Computed values

RPBE//rev-vdW-DF2 gives CH₃ on HfN(100) with mixed Hf/N termination (slab area 1.03 × 10⁻¹⁴ cm² per cell) (remark: not checked against measurements; the surface itself rearranges; at best metastable in rev-vdW-DF2; a forced packing, past saturation; the program warned about an electronic state) a mean adsorption energy (per adsorbate, negative for favorable adsorption) at a surface density of 13.6 nm⁻² of -0.35 eV.

r2SCAN+rVV10//rev-vdW-DF2 predicts that an adlayer of tmeda on Al/Ni-terminated NiAl(110) (0.94 nm² cell, tmeda: tetramethylethylenediamine) (remark: not checked against measurements) has a mean adsorption energy (per adsorbate, negative for favorable adsorption) at a surface density of 1.1 nm⁻² of -1.57 eV and a mean adsorption energy (per adsorbate, negative for favorable adsorption) at a surface density of 2.1 nm⁻² of -1.19 eV.